AlGa2Ti2 (P4/m), (210) facet by r2SCAN+rVV10 → work function φ 4.4 eV
Ba3CaO8Pb2 (Pm), (010) facet by r²SCAN → E_surf 0.7 J m-2
Ag2GeHgSe4 (I-42m), (101) facet by r²SCAN → E_surf 0.2 J m-2
Zr3Ru4Ga (P4/mmm) by PBEsol → calculated band gap 0.0 eV
CsCl-type InRh (Pm-3m), (211) facet by r²SCAN → E_surf 1.4 J m-2
Al2CoMg (Cmcm), (010) facet, non-spin-polarized by r²SCAN → work function φ 3.1 eV
Ca3LaMn2O8 (Amm2) by r²SCAN → D_calc 4.82 g/cc, energy above the lowest-energy combination of other phases 21 meV atom⁻¹, atomisation energy per atom 5.74 eV/atom, electronic density of states at the Fermi level N(E_F) 0.06 per eV per atom
Co2Er2Sn (Cmmm), (041) facet by r²SCAN → E_surf 1.3 J m-2
Gd2MgO6Pt (P21/c) by r²SCAN → D_calc 8.90 g/cc, energy above the lowest-energy combination of other phases 0 meV atom⁻¹, atomisation energy per atom 5.96 eV/atom
NbMnGe (P-62m) by r²SCAN → largest local moment 3.28 μB, magnetization 0.00 T, absolute spin polarisation at the Fermi level 0.00 %, energy gain of the FM state over the most stable alternative spin configuration -38 meV per magnetic atom
zircon-type HfO4Si, (100) facet by DD-RSH-CAM, as a correction to r2SCAN+rVV10 → ionisation energy (DD-RSH-CAM) 10.19 eV, DD-RSH-CAM electron affinity 1.19 eV
NdNi2Sn2 (P4/nmm), (112) facet, non-spin-polarized by r²SCAN → E_surf 1.2 J m-2
Al2Se3 (Cc), (100) facet by r²SCAN (remark: may be polar) → E_surf 0.5 J m-2
LiNiO4V (Imma) by r2SCAN+U → largest local moment 1.68 μB, magnetization 0.00 T, energy gain of the FM state over the most stable alternative spin configuration -3 meV per magnetic atom
DyRu2B (Pnma) by r²SCAN (remark: 4f levels left out) → calculated band gap 0.0 eV
Ge3Si (P-4m2), interstitial Pd by the study of a defect (r2SCAN, against HSE06's band edges) → mid-gap defect formation energy in the most favourable chemical-potential limit 2.08 eV, interstitial formation energy at mid-gap (elemental reference) 1.05 eV
MnPb7Sn8Te16 (Cm) by r²SCAN → cell volume per atom 33 Å³/atom
Ca2Ge7O16 (P-4b2) by r²SCAN → clamped-ion permittivity ε_∞ computed with the r2SCAN functional 3.30
Al7GaO44Te16 (P1) by r2SCANh → magnetic moment per atom 0.0 μ_B/atom
La2SbH3 (C2/m) by HSE06 with spin-orbit coupling → ΔE_g (smallest vertical gap minus band gap, HSE06 with SOC) 0.18 eV, HSE06 band gap reduction due to spin-orbit coupling 0.06 eV
O4Pb2Ti (Pnma) by r2SCANh → calculated band gap 3.5 eV
La4S2Br3 (P-3m1) by r2SCAN+rVV10 → magnetic moment per atom 0.0 μ_B/atom
HgCdTe2 (R3m) by r2SCAN+rVV10 → bulk modulus B 43 GPa
BaBiClO2 (Cmcm), (010) facet by band alignment in G0W0 (on r2SCAN's bands) → IP (G0W0) 7.14 eV, G0W0 electron affinity of the most stable surface 2.10 eV